Computed values

PET-OMat-S (machine-learned potential) predicts that Ti6HfNb2In3 (space group Cmmm, no. 65) (biaxial ε_∥ = -2.4%, (001) plane) has an energy relative to the unstrained cell of 8.038 meV/atom and a mean in-plane stress, positive in tension of -3.018 GPa. EAM (force field) predicts that AgCu8 (space group I4/mmm, no. 139) (biaxial ε_∥ = +0.8%, (001) plane) has an energy relative to the unstrained cell of 0.535 meV/atom and a mean in-plane stress, positive in tension of 0.844 GPa.